Calculated properties

At the DFT-r2SCAN level, the recoil ejection of SiHCl from the surface of H-terminated Si0.5Ge0.5(100)-(2×1) (one H per dimer atom) after addition of 3.3 HCl per nm² (kick along the outward normal to the group SiHCl as a whole, which has 2 Si-Ge bonds to the surface and whose Si lies 3.49 Å below the highest atom, 1.22 nm² cell at 0 K) (remark: Bader's method divides the host's own bonds unreliably) shows a Bader charge of the kicked Si (before the kick) of 1.53 e and a mean Bader charge of the Ge bonded to it (before the kick) of -0.24 e.